pseudomorphic Mg on clean cubic TaN(100) by r2SCAN+rVV10 (remark: this method missed its lab check on wetting; includes a change of the substrate itself; a soft, vacancy-free slab, unlike the real crystal) => ΔE per atom for adding monolayer 3 from unstrained bulk metal 0.04 eV